First-principles data

[r²SCAN] lithium interstitial in amorphous Al₃O₃N, net charge +1, mean of the cells (remark: not checked against measurements; a learned potential made the glass): effective migration barrier over 10 Å, measured from the lowest site = 2.15 eV
[transition-state theory on HSE06-D3(BJ)//r2SCAN+rVV10] amorphous Al₂O₃ with 7.2 OH/nm², reaction O-H* + Mo(PhEt)2 → O-Mo(PhEt)(PhEt·H)* (Mo(PhEt)2 = bis(ethylbenzene)molybdenum) at a full inhibitor layer of acetic acid (bound by AcOH + OH* → C2H3O2* + H2O; 5.4 per nm²), less one molecule per cell,, 1.11 nm² supercell, gas pressure 10 Pa (remark: not checked against measurements; a surface atom is drawn up, over an unknown barrier; an unconfirmed saddle; one patch of a glass that a learned potential made; the product can fall back, so it assumes a further step that takes 1 s; the reference layer relaxed to a lower form; the slab has a lower form; with estimated vibrations): base-10 logarithm of the per-site net rate in s⁻¹ at 150 °C, assuming no competing reactions = -38.2, base-10 logarithm of the per-site net rate in s⁻¹ at 250 °C, assuming no competing reactions = -34.0, base-10 logarithm of the per-site net rate in s⁻¹ at 350 °C, assuming no competing reactions = -31.1
[rev-vdW-DF2] one F atom filling a single Mo vacancy 4.1 Å beneath the Si-terminated (110) facet of Mo₃Si: height h of F above the top atoms of the bare surface = -4.12 Å, off-site relaxation distance of fluorine = 0.09 Å, shortest F–Mo distance = 2.16 Å, Bader charge of the fluorine atom = -0.80 e, maximum relaxation distance of any host atom = 0.38 Å
[r2SCAN+rVV10+SOC] H substitutional at the Te site of freestanding single-layer 2H-MoTe₂ (remark: such values missed their lab check): (1+/0) defect level above the top of the valence band = 0.10 eV, (1+/0) defect level below the bottom of the conduction band = 0.93 eV, (+1/0) transition level referenced to vacuum = -4.84 eV, (0/1−) defect level above the top of the valence band = 0.80 eV, (0/1−) defect level below the bottom of the conduction band = 0.24 eV, (0/-1) transition level referenced to vacuum = -4.15 eV
[r²SCAN] amorphous InGaZnO₄, O atom (bonded to 1 In, 1 Ga and 1 Zn; 3.69 Å from the defect) at interstitial H (charge -1; as a hydroxyl; nearest metals Zn at 2.4 Å, Ga at 2.4 Å, Zn at 2.5 Å, In at 2.7 Å and In at 2.8 Å) (remark: not checked against measurements; a learned potential made the glass; metals trap two of the electrons, and in HSE06 such forms are almost never as stable as charge +1; without the cell's charged background, about 0.2 eV higher per unit of positive charge; with the core hole its sign may differ): initial-state O 1s core-level binding energy shift relative to the O average in the defect-free film = -0.06 eV, initial-state O 1s core-level binding energy shift relative to the same atom in the defect-free structure = 0.08 eV
[PBEsol ΔSCF on r2SCAN+rVV10 geometries] pristine molybdenum (110) substrate, C atom (in C2H6N; bonded to 3 H and N; one of 2 alike) of the adsorbed product of the step SiMe3(NMe2) → SiMe3* + NMe2*, adsorbed at a surface density of 0.89 × 10¹⁴ per cm² (remark: not checked against measurements; the product may have lower forms): C 1s core-level shift vs. C bound to 3 H and N in gas-phase DMATMS after adding the work function of the adsorbate-free surface = -1.09 eV
[r²SCAN] La2O3 (P-3m1), A-type structure, in shear on (0001) along [-12-10], other stresses relaxed (remark: the structure may change to another form before the highest stress; the indices depend on the axes' setting, which may be turned 180° about c from the usual one): normal strain εn across the shear plane at γ = 24.5% = 6.9 %, normal strain εn across the shear plane at γ = 28% = 8.0 %, normal strain εn across the shear plane at γ = 31.5% = 8.9 %, normal strain εn across the shear plane at γ = 35% = 9.7 %, normal strain εn across the shear plane at γ = 38.5% = 10.4 %, normal strain εn across the shear plane at γ = 42% = 11.0 %
[r²SCAN] non-crystalline In-Ga oxide of metal composition In:Ga = 3:1, O atom (bonded to 4 In; 3.58 Å from the defect) at interstitial H (charge -1; as a hydroxyl; nearest metals In at 2.5 Å, In at 2.5 Å, In at 2.8 Å, In at 3.0 Å and In at 3.1 Å) (remark: such values missed their lab check; a learned potential made the glass; it may ionize in a larger cell; metals trap two of the electrons, and in HSE06 such forms are almost never as stable as charge +1; includes a lasting rearrangement of the glass): C_Q (e²qQ/h) of ¹⁷O = 3.05 MHz, quadrupole asymmetry parameter η = 0.55